Simulation summary

1. GeNa2S3 (space group P2_1/c), Te atom occupying a S lattice site (TeS) (5-fold site), 1 in every 12 substituted: HSE06 hybrid DFT energy of substitution 0.80 eV
2. InVO4 (space group Cmcm), Zn substituting for V, 1 in 6: r²SCAN+rVV10 (remark: doubtful: it includes the strain energy of another functional's geometry) energy of substitution 9.92 eV